First-principles data

Ce1 Pm1 Rb2 S4 [P2/m]
functional: r2SCAN+rVV10
site-projected moment m(Ce), neglecting Pm-4f moments: 0.99 μ_B

Gd2 N3 Pm1 [P3̄m1]
functional: r2SCAN meta-GGA
site-projected moment m(Gd), neglecting Pm-4f moments: 6.93 μ_B